DFT (r2SCAN) run on tetragonal Ru2CuNiAl4 (space group P4mm, tetragonal) finished: density = 6.979 g/cm³, mean distance to the nearest neighbour = 2.522 Å, lattice constant a = 2.997 Å, lattice constant c = 11.45 Å, mean distance from the Cu site to its 14 nearest neighbours = 2.732 Å
HSE06+D3 run on monoclinic C7H8N4Te (space group P2_1, monoclinic), -3% equibiaxial strain in (010), other strain components zero finished: mean distance to the nearest neighbour = 1.206 Å, shortest distance from C to its first shell of neighbours = 1.081 Å, longest distance from C to its first shell of neighbours = 1.416 Å
hybrid DFT (HSE06) run on cubic ZnCd3Te4 (space group Pm-3m, cubic) (remark: without LO-TO splitting) finished: highest zone-center phonon frequency = 120 cm-1
r2SCAN+D3(BJ)-ATM run on monoclinic Hf2Pd3Au4 (space group C2/m, monoclinic) finished: density of states within about 0.2 eV of the Fermi level = 0.298 states/eV per atom
GW (G₀W₀@PBEsol) run on cubic Na2RbAsF6 (space group Fm-3m, cubic) finished: computed band gap = 4.82 eV
DFT (r2SCAN) run on monoclinic La4PdPt3Si4 (space group C2, monoclinic), biaxially strained by +2% in the (001) plane finished: density of states within about 0.4 eV of the Fermi level = 0.599 states/eV per atom, energy relative to the unstrained cell = 8.843 meV/atom, mean in-plane stress, positive in tension = 3.155 GPa
r2SCAN+D3(BJ) run on tetragonal AgCu (space group P4/mmm, tetragonal), uniaxial strain ∥ [110]: -0.75% finished: density of states within about 0.2 eV of the Fermi level = 0.279 states/eV per atom, mean Fermi velocity = 10.43 10⁵ m/s
PET-MAD-S 1.6+D3(BJ) (machine-learned potential) run on hexagonal La2S2HF (space group P-6m2, hexagonal), lattice fixed to that of La2Se2HF finished: elastic constant C44 = 28.48 GPa, Poisson's ratio (Hill average) = 0.271, longitudinal speed of sound in a polycrystal = 4.660 km/s, transverse speed of sound in a polycrystal = 2.612 km/s, elastic Debye temperature = 317.5 K